rhombohedral BaPd<sub>12</sub>Si<sub>6</sub> (barium palladium silicide) (R-3m, no. 166) by r²SCAN -> absorption of a small sphere in water (400 to 700 nm) 21 μm²/μm³, absorption of a small sphere in water (700 to 1350 nm) 6.8 μm²/μm³
Ti4Pd3Al2 (C2/m) by r²SCAN -> nearest neighbours (Ti–Pd) 2.64 Å, nearest neighbours (Pd–Al) 2.67 Å
tetragonal Ca-Rh-Al compound CaRh<sub>2</sub>Al (P4/mmm, no. 123) by r²SCAN -> interband ε2 (0.5 eV) 24, interband ε2 (0.75 eV) 31, interband ε2 (1 eV) 31, interband ε2 (1.25 eV) 28, interband ε2 (1.5 eV) 21, interband ε2 (2 eV) 16
orthorhombic Y-Ru-Sn compound Y<sub>3</sub>Ru<sub>2</sub>Sn<sub>7</sub> (Cmmm, no. 65) by r²SCAN -> plasma frequency 3.25 eV, rms Fermi velocity 4.12 ×10⁵ m/s, resistivity times mean free path 21.5 ×10⁻¹⁶ Ω m², lowest plasma frequency 2.31 eV, highest plasma frequency 3.92 eV, resistivity times mean free path along best axis 15.4 ×10⁻¹⁶ Ω m²
SrPd2Sb (R-3m) by r²SCAN -> wavelength (dip in reflectance) 440 nm, reflectance (dip in reflectance) 25 %
tetragonal La<sub>2</sub>Pd<sub>4</sub>Pt<sub>2</sub>P (lanthanum palladium platinum phosphide) (I4/mmm, no. 139) by r²SCAN (remark: elastically unstable) -> density 11 g/cm³
CaMgSi (P-62m) by r²SCAN -> gap slope with pressure -16.9 meV/GPa, theoretical gap slope with log volume 0.90 eV, theoretical least direct gap slope with log volume 0.90 eV, hydrostatic bulk modulus 53.4 GPa
Cs2CuBr5 (I4mm) by r²SCAN+rVV10 shifted to the HSE06 gap -> refractive index at long wavelengths 2.74, electronic permittivity 7.50, refractive index at 589 nm 0.90, birefringence at long wavelengths 0.803, birefringence at 589 nm 0.297, onset of direct absorption at 1 per μm 1.13 eV
monoclinic CaLa<sub>3</sub>Co<sub>2</sub>O<sub>8</sub> (calcium lanthanum cobalt oxide) (Cm, no. 8) by r²SCAN+U -> mean Bader charge (Ca) 1.59 e, mean Bader charge (La) 2.10 e, mean Bader charge (Co) 1.44 e, mean Bader charge (O) -1.35 e
tetragonal Sr<sub>4</sub>SnS<sub>5</sub> (strontium tin sulfide) (I4, no. 79) by r²SCAN+rVV10 shifted to the HSE06 gap -> onset of direct absorption at 1 per μm 2.86 eV, theoretical onset above band gap 0.29 eV, onset of direct absorption at 10 per μm 2.86 eV, direct absorption at 589 nm 0.00 per μm, efficiency of an ideal solar cell 0.5 μm thick by direct absorption 5.5 %
monoclinic Ca<sub>2</sub>Fe(BO<sub>3</sub>)<sub>2</sub> (C2/m, no. 12) by r²SCAN+U -> mean Bader charge (Ca) 1.63 e, mean Bader charge (Fe) 1.51 e, mean Bader charge (B) 2.39 e, mean Bader charge (O) -1.59 e
Ti5MnIr4 (P4/mmm) by r²SCAN -> nearest neighbours (Ti–Mn) 2.54 Å, nearest neighbours (Ti–Ir) 2.66 Å
(NH4)2Si(NH3)S3·2NH3 (P-1) by r²SCAN+rVV10 -> nearest neighbours (N–H) 1.02 Å, nearest neighbours (Si–N) 1.88 Å, nearest neighbours (Si–S) 2.06 Å
monoclinic Cu<sub>2</sub>Sb<sub>2</sub>S<sub>5</sub> (C2/m, no. 12) by HSE -> theoretical band gap 0.00 eV
orthorhombic Sc-Mg-In compound ScMgIn<sub>2</sub> (Cmcm, no. 63) by r²SCAN -> volume 22.0 Å³ per atom
monoclinic Pd<sub>3</sub>SbP (P2<sub>1</sub>/c, no. 14) by r²SCAN -> states at the Fermi level per eV per atom of its element (Pd 4d) 0.21, states at the Fermi level per eV per atom of its element (Sb 5s) 0.085, states at the Fermi level per eV per atom of its element (Sb 5p) 0.34, states at the Fermi level per eV per atom of its element (P 3p) 0.30